formula & functional & remark & terrace migration energy for hopping, upper terrace [eV] & migration barrier along the step bottom, by hopping [eV] & Ea for step descent by hopping (initial state at the upper step edge) [eV] & Ehrlich-Schwoebel (ES) barrier, hopping mechanism, as descent saddle minus terrace saddle [eV] \\
\hline
single silver adatom at a close-packed step of Ir(100) & r2SCAN+rVV10 & this method missed its lab check on barriers & 0.495 & 0.333 & 0.724 & 0.230 \\